Calculated properties

HSE run on N_O point defect close to the interface of amorphous HfO₂ on amorphous In₃GaZn₂O₈, 6.4 Å into the amorphous In3GaZn2O8 from interface 1, at a site bonded to 1 Ga + 2 In + 1 Zn (remark: one site in one model; a metastable level; the glass itself may hold the carrier; includes a wider rearrangement of the stack; not converged with the cell's size; its depth differs with its charge; this method missed its lab check) finished: defect level (+4/+3) above EV of a-In₃GaZn₂O₈ = 1.54 eV, trap depth below the conduction band of amorphous In₃GaZn₂O₈, +4/+3 transition = 0.72 eV, defect level (+4/+3) above EV of a-HfO₂ = 1.70 eV, trap depth below the conduction band of amorphous HfO₂, +4/+3 transition = 3.86 eV
HISS run on N on O's site with added H near the interface of amorphous Al2O3 on amorphous In3GaZn2O8, 2.4 Å into the amorphous In3GaZn2O8 from interface 1 (remark: one site in one model; a metastable level in HSE06; includes a wider rearrangement of the stack; the same calculation in HSE06 missed its lab check) finished: defect level (+3/+2) above EV of a-In₃GaZn₂O₈ = 1.85 eV